We ran DFT-HSE06 on MnFe3PtCo [Pmm2] (cell parameters taken from MnFe3PtPd) and found that its calculated band gap is 0.00 eV.